DFT results

r2SCAN predicts that VTaO4 [I41md] has a mass density of 7.419 g/cc, a mean nearest-neighbour (NN) spacing of 1.963 Å, a lattice constant a of 6.613 Å, a unit-cell parameter c of 6.057 Å and an average distance from V to its 6 nearest neighbors of 2.016 Å.
r2SCAN gives SrCa2Ni3Si6 [C2/m, No. 12] a mass density of 3.954 g/cc, a mean nearest-neighbour (NN) spacing of 2.505 Å, a lattice constant a of 6.711 Å, a lattice constant b of 11.63 Å, a unit-cell parameter c of 5.952 Å and a conventional unit cell angle β of 112.2 °.
r2SCAN gives Rb2AuF [R-3m, No. 166] a mass density of 5.303 g/cc, a mean nearest-neighbour (NN) spacing of 3.016 Å, a lattice constant a of 4.285 Å, a unit-cell parameter c of 22.86 Å and a mean distance d_avg of the 6 nearest atoms from the F site of 2.894 Å.
r2SCAN gives WPtRh [P4/nmm] a mass density of 17.81 g/cc, a mean nearest-neighbour (NN) spacing of 2.691 Å, a lattice constant a of 2.729 Å, a unit-cell parameter c of 12.07 Å and a mean distance d_avg of the 12 nearest atoms from the Rh site of 2.735 Å.